Calculated properties

With PET-OMat-S (machine-learned potential), we obtain for orthorhombic W2TaNbSi2 in Fmm2, no. 42 (at the lattice parameters of HfTaW2Si2) a min. optical phonon freq. at Γ (imag. as negative) of 99.32 cm⁻¹.

Calculations on rhombohedral TaTlF6 in R-3m, no. 166 with SevenNet-l3i5 (machine-learned potential) yield a min. optical phonon freq. at Γ (imag. as negative) of -26.51 cm⁻¹.

Calculations on BaPb2 in P-3m1 with DFT (LDA) yield a min. optical phonon freq. at Γ (imag. as negative) of 81.09 cm⁻¹.

With DFT (r2SCAN), we obtain for Cs2CaCl2I2 in I4/mmm (+3% uniaxial strain along [100], other dimensions held) a min. optical phonon freq. at Γ (imag. as negative) of 29.85 cm⁻¹, a mean clamped-ion dielectric constant of 2.791 and a directionally averaged long-wavelength refractive index of 1.671.

With MACE-MPA-0 (machine-learned potential), we obtain for tetragonal Rh3V2Nb in P4/mmm, no. 123 a min. optical phonon freq. at Γ (imag. as negative) of 70.90 cm⁻¹.

With DFT (PBEsol), we obtain for rhombohedral BaB2PbO6 in R-3, no. 148 a min. optical phonon freq. at Γ (imag. as negative) of 75.95 cm⁻¹, a mean clamped-ion dielectric constant of 3.953, a directionally averaged long-wavelength refractive index of 1.988 and a birefringence (n_e − n_o) of -0.255.

With DFT (r2SCAN), we obtain for Ga2Al3As5 in Cm (-0.8% uniaxial strain along [100]) a min. optical phonon freq. at Γ (imag. as negative) of 75.94 cm⁻¹.

Calculations on orthorhombic Cu3La4Ge in Pmm2, no. 25 with PET-MAD-S 1.6 (machine-learned potential) yield a min. optical phonon freq. at Γ (imag. as negative) of 41.89 cm⁻¹.